r2SCAN+rVV10 predicts that Sr4Cu3Sb4S12 [#1] has an atomic volume of 22.6 Å³ per atom.
r²SCAN gives a neutral Sr vacancy in Sr3Ag2As3 [C2/c] (Sr-rich) an energy of formation of 4.84 eV.
r²SCAN predicts that Ir8Si [#65] has a magnetic moment of 0.00 μB per atom.
r²SCAN predicts that Pb5Hf4ZrO15 [#160] has a compression modulus of 140 GPa.